Formula; System; Method; Remark; Result
amorphous In-Ga-Zn-O (In:Ga:Zn = 1:1:2); "Ga atom (bonded to 4 O; 3.44 Å from the defect) at an O vacancy holding one H (charge +1; as H on metal; the missing O was bonded to 2 In and 2 Zn; nearest metals Zn at 1.9 Å, In at 2.1 Å, In at 2.5 Å, Zn at 3.0 Å and Ga at 3.4 Å)"; r2SCAN meta-GGA; "such values missed their lab check; a learned potential made the glass"; "⁷¹Ga quadrupole coupling constant (C_Q) 16.1 MHz; quadrupolar asymmetry parameter η_Q 0.57"
amorphous In-Ga-Zn-O (In:Ga:Zn = 1:3:2); "Zn atom (bonded to 4 O and 1 H; to 4 O without the defect; 1.76 Å from the defect) at interstitial H (charge -1; as H on metal; nearest metals Ga at 1.6 Å, Zn at 1.8 Å, Ga at 3.0 Å, Ga at 3.3 Å and Zn at 3.4 Å)"; r2SCAN meta-GGA; "such values missed their lab check; a learned potential made the glass; usually not the lowest form at this charge"; "QCC C_Q for Zn-67 -19.8 MHz; quadrupolar asymmetry parameter η_Q 0.53"
aqueous-phase rupture of the Si–O linkage in SiF3-OGe(OH)3, a cluster mimicking the oxide on SiGe, by HF in the presence of H3O⁺; 3 extra explicit H2O, [preassociated etchant] = 1 M, associative mechanism; ωB97M-V/SMD//B3LYP-D4; this method missed its lab check; "ΔG‡ of TS4 (Si–O bond scission) measured from the separated reactants at 25 °C 26.9 kJ mol⁻¹; relative free energy of the product complex (PC) at 25 °C, with the sum of the isolated reactants set to zero 19.0 kJ mol⁻¹"
amorphous SiO2 with 4.1 OH/nm²; "reaction O-[C4H12NSi]* + Hf(OiPr)4 → O-Hf(OiPr)3* + [C4H12NSi]OiPr (Hf(OiPr)4 = tetraisopropoxohafnium) at a full inhibitor layer of bis(dimethylamino)dimethylsilane (bound by SiMe2(NMe2)2 + H* → SiC4H12N* + C2H7N; 2.1 per nm²), less one molecule per cell,, 1.45 nm² surface unit cell, gas-phase pressure of 10 Pa"; transition-state theory on rev-vdW-DF2//r²SCAN+rVV10; "not checked against measurements; an unconfirmed saddle; crowded by its periodic images; one patch of a glass that a learned potential made; the reference layer relaxed to a lower form; the slab has a lower form; with estimated vibrations"; "log10 of the net rate per site in s⁻¹ at 150 °C, for this reaction in the absence of competing ones -13.3; log10 of the net rate per site in s⁻¹ at 250 °C, for this reaction in the absence of competing ones -11.6; log10 of the net rate per site in s⁻¹ at 350 °C, for this reaction in the absence of competing ones -10.5"